Simulation summary

crystal & space group & method & optical absorption per unit volume of a small spherical particle in water between 400 and 700 nm [μm²/μm³] & optical absorption per unit volume of a small spherical particle in water between 700 and 1350 nm [μm²/μm³] \\
\hline
Ca₂LaAu₆ & P6/mmm & r²SCAN & 27 & 9.9 \\
YRhIn₅ & P4/mmm & r²SCAN & 14 & 4.9 \\